Calculated properties

When Ru substituting for Pt in L12 MnPt3 (space group Pm-3m) (1 in 24) is calculated with TM (remark: doubtful), the mean density of states in a window of roughly ±0.4 eV centred on E<sub>F</sub> is 0.798 states/eV per atom, the DOS spin polarization near E<sub>F</sub> is 26.77 %, the total magnetic moment per cell is 32.27 Bohr magnetons and the highest spin magnetic moment among all atomic sites is 3.810 Bohr magnetons.

We ran HSE06 hybrid DFT on a Cd<sub>3</sub>Mg<sub>2</sub>SeTe<sub>4</sub>(11-20) slab (space group R3m) (6.8-Å-thick slab) and found that its theoretical bandgap is 2.53 eV.

We ran SevenNet-l3i5 (machine-learned potential) on C<sub>4</sub>GeS<sub>2</sub>SiTi<sub>8</sub> (space group Imm2) and found that its transverse elastic wave velocity in the polycrystal is 4.298 km s⁻¹ and its θ<sub>D</sub> from elastic constants is 608.2 K.

When the neutral V<sub>N</sub> defect (next to 3 Al and 1 Ga) in Al<sub>6</sub>BGaN<sub>8</sub> (space group F-43m) (periodic cell with 32 atoms) is calculated with DD-r2SCANH, the theoretical largest energy gap near the Fermi level is 2.916 eV and the theoretical highest occupied to lowest unoccupied eigenvalue gap is 0.000 eV.

When a ClHNiO(010) slab (space group R3m) (8.1-Å-thick slab) is calculated with r2SCAN meta-GGA, the EA is 4.88 eV.

We ran HSE06 hybrid DFT on the (101) surface of Ti5ZnSb2 (space group I4/mcm) (4.6 Å film) (remark: doubtful: it includes the strain energy of another functional's geometry) and found that its surface energy γ is 1.52 J/m2.

We ran TM on a 2D form of ReSSe<sub>3</sub>W (space group Pmn2<sub>1</sub>) (thickness 1 layer) (remark: doubtful: the cells may differ in a second way, such as a distortion that only some of them made, so their differences needn't come from the stated change) and found that its work function is 4.29 eV.

We ran GGA-PBEsol on a CScSeY(11-20) slab (space group R3m) (3.6-Å-thick slab) and found that its surface energy γ is 1.18 J/m2.

We ran HSE06 hybrid DFT on Pt<sub>2</sub>ScSi (space group Cmcm) and found that its mean density of states in a window of roughly ±0.4 eV centred on E<sub>F</sub> is 0.199 states/eV per atom, its Voigt–Reuss–Hill shear modulus is 84.30 GPa, its Young's modulus (Voigt–Reuss–Hill average) is 220.4 GPa, its Poisson's ratio from the Hill-averaged bulk and shear moduli is 0.307, its polycrystalline longitudinal elastic wave velocity v<sub>l</sub> is 4.987 km s⁻¹ and its transverse elastic wave velocity in the polycrystal is 2.631 km s⁻¹.

When an Ag<sub>2</sub>As<sub>2</sub>CaSr(11-20) slab (space group P-3m1) (11.1-Å-thick slab) is calculated with GGA-PBEsol, the work function is 3.78 eV.

When the neutral H<sub>i</sub> defect in CaLa<sub>2</sub>Ru (space group C2/m) (supercell size: 24 atoms, reference: pure elements) is calculated with r2SCAN meta-GGA, the formation enthalpy is -0.80 eV.

When an Al<sub>4</sub>Co<sub>5</sub>Ti(101) slab (space group P4/mmm) (5.6-Å-thick slab) is calculated with GGA-PBEsol, the surface energy γ is 2.96 J/m2.

We ran vdW-DF on the Lu<sub>Sr</sub> defect in O<sub>2</sub>Sr (space group Cmcm) (site fraction 1/12) and found that its total magnetic moment per cell is 1 Bohr magnetons and its highest spin magnetic moment among all atomic sites is 0.468 Bohr magnetons.

We ran GAM on a NTa<sub>3</sub>Zn<sub>2</sub>(001) slab (space group P4<sub>1</sub>32) (3.5-Å-thick slab) (remark: doubtful: it includes the strain energy of another functional's geometry) and found that its surface energy γ is 2.97 J/m2.

We ran r2SCAN meta-GGA on the neutral B<sub>i</sub> defect in AsBa<sub>2</sub>GePd<sub>6</sub> (space group R-3m) (periodic cell with 30 atoms) and found that its mean density of states in a window of roughly ±0.4 eV centred on E<sub>F</sub> is 0.355 states/eV per atom.

We ran SG4 on the Co<sub>Pt</sub> defect in LaMg<sub>2</sub>Pt<sub>2</sub> (space group I4/mmm) (site fraction 1/10) and found that its mean density of states in a window of roughly ±0.4 eV centred on E<sub>F</sub> is 0.523 states/eV per atom.

When a sheet of Ta2NiS4 (space group P-3m1) (2 layers) is calculated with PBEsol+DMFT, the largest persistent d-electron local moment in the paramagnet is 0.454 Bohr magnetons, the maximum instantaneous local moment of a d shell is 1.042 Bohr magnetons and the ratio of the quasiparticle effective mass to the band mass is 1.808.

We ran mTASK on the neutral V<sub>Sr</sub> defect (site 1 of 3) in Sr<sub>5</sub>Tl<sub>3</sub> (space group Fmmm) (periodic cell with 32 atoms) and found that its mean density of states in a window of roughly ±0.4 eV centred on E<sub>F</sub> is 0.797 states/eV per atom.

When the Te<sub>I</sub> defect in Br<sub>2</sub>ITl (space group P6<sub>3</sub>/mmc) (site fraction 1/8) is calculated with HSE06 hybrid DFT (remark: doubtful: it includes the strain energy of another functional's geometry), the substitution energy E<sub>sub</sub> is 1.21 eV.

We ran r2SCAN+rVV10 on Hf substituting for Sc in Sc2Ru3Ni (space group R-3m) (1 in 8) and found that its mean density of states in a window of roughly ±0.4 eV centred on E<sub>F</sub> is 0.799 states/eV per atom.

We ran GGA-PBEsol on an AlNi<sub>8</sub>(001) slab (space group I4/mmm) (3.5-Å-thick slab) and found that its total magnetic moment per atom is 0.46 Bohr magnetons per atom.

When a LaN<sub>2</sub>OTa(010) slab (space group Pbcm) (5.6-Å-thick slab) is calculated with r2SCAN meta-GGA, the surface energy γ is 1.36 J/m2.

When Al<sub>4</sub>CoGe<sub>2</sub>Sc<sub>2</sub> (space group I4/mmm) is calculated with MS-B86bl, the mean density of states in a window of roughly ±0.2 eV centred on E<sub>F</sub> is 0.251 states/eV per atom.

When Ga substituting for Al (9-fold site) in PdAl5 (space group I4/mcm) (1 in 40) is calculated with r2SCAN meta-GGA, the mean density of states in a window of roughly ±0.4 eV centred on E<sub>F</sub> is 0.248 states/eV per atom.